gray arsenic (space group R-3m) by PBEsol+D3(BJ) => energy relative to the Cmce structure -58.24 meV/atom